Simulation summary

Within DFT (r2SCAN), Re at a Σ = 13 (510)[001] symmetric tilt GB in body-centred cubic Mo (X_Mo substitutional at the GB, distance to GB plane 2.2 Å, one X atom per 0.76 nm²) (remark: this method missed its lab check) is found to have an energy of the segregated solute minus that of the solute on a substitutional site in bulk Mo of -0.08 eV.